Ta3Mo3N4 (#38) by DFT (PBEsol) => compression modulus 338 GPa
W2Si3As3SeS3 (P-6) by r²SCAN+D4 => compression modulus 41 GPa
K14TlY10Sc5S30 (#5) by r2SCAN meta-GGA => compression modulus 49 GPa
BaPbMg3F10 (C2/m) by r2SCAN meta-GGA => compression modulus 72 GPa
Hf4GaSnC2 (#187) by DFT (PBEsol) => compression modulus 151 GPa
CuFe2PtO4 (R-3m) by r²SCAN+U => compression modulus 179 GPa
La3MgBi5 (#193) by r2SCAN meta-GGA => compression modulus 54 GPa
Fe2GeS4 (P-42m) by r2SCAN meta-GGA => compression modulus 51 GPa